First-principles data

Task: estimate the PBEsol+SOC result for the (11-20) surface of GdGa2 (space group P6/mmm) (8.4 Å film).
Answer: surface energy 1.42 J/m2

Q: What does EAM (force field) give for the Pt2Pd2Ni5 (100) surface (space group C2/m) (d_slab = 5.2 Å)?
A: The surface energy is 1.94 J/m2.

Task: estimate the BLYP result for the MoCo2Pt (100) surface (space group I-4m2) (d_slab = 5.5 Å) (remark: doubtful: it includes the strain energy of another functional's geometry).
Answer: surface energy 2.25 J/m2

Q: What does PET-OMat-S (machine-learned potential) give for the WCo5Pt6 (010) surface (space group Cmmm) (d_slab = 11.3 Å)?
A: The surface energy is 2.14 J/m2.

Task: estimate the DFT-PBEsol result for the Mn2Fe2PdNi3 (110) surface (space group P4/mmm) (d_slab = 3.7 Å).
Answer: surface energy 2.25 J/m2

Q: What does r²SCAN+D3(BJ)-ATM give for the NbMo3 (110) surface (space group Fm-3m) (d_slab = 8.9 Å)?
A: The surface energy is 3.18 J/m2.

Task: estimate the PET-OMat-S (machine-learned potential) result for the TaW3Si8 (001) surface (space group C2/m) (d_slab = 4.0 Å).
Answer: surface energy 2.19 J/m2

Q: What does MACE-MPA-0 (machine-learned potential) give for the Cd2Hg2SSe3 (11-20) surface (space group P3m1) (d_slab = 8.6 Å)?
A: The surface energy is 0.16 J/m2.

Task: estimate the DFT-HSE06 result for the (100) surface of Fe4Pd4Ni (space group I4/mmm) (8.0 Å film) (remark: doubtful: it includes the strain energy of another functional's geometry).
Answer: surface energy 1.57 J/m2

Task: estimate the WC result for the (110) surface of ScCo (space group Pm-3m) (13.0 Å film) (remark: doubtful: it includes the strain energy of another functional's geometry).
Answer: surface energy 2.00 J/m2

Task: estimate the BEEF-vdW result for the TiAu2Cu (110) surface (space group P4/mmm) (d_slab = 4.2 Å) (remark: doubtful: it includes the strain energy of another functional's geometry).
Answer: surface energy 1.15 J/m2

Task: estimate the DFT-r2SCAN result for the Sc2C (11-20) surface (space group P-3m1) (d_slab = 9.9 Å).
Answer: surface energy 1.70 J/m2

Task: estimate the DFT-HSE06 result for the Ta2Nb2CN (11-20) surface (space group P3m1) (d_slab = 9.3 Å) (remark: doubtful: it includes the strain energy of another functional's geometry).
Answer: surface energy 3.30 J/m2

Q: What does HSE03 give for the (10-10) surface of LaScNi2Sn2 (space group P-3m1) (7.6 Å film) (remark: doubtful: it includes the strain energy of another functional's geometry)?
A: The surface energy is 1.60 J/m2.

Task: estimate the BEEF-vdW result for the Zr8Au (100) surface (space group I4/mmm) (d_slab = 4.8 Å) (remark: doubtful: it includes the strain energy of another functional's geometry).
Answer: surface energy 1.85 J/m2

Q: What does DFT-HSE06 give for the AlB2-type YB2 (10-11) surface (space group P6/mmm) (d_slab = 20.5 Å) (remark: doubtful: it includes the strain energy of another functional's geometry)?
A: The surface energy is 1.86 J/m2.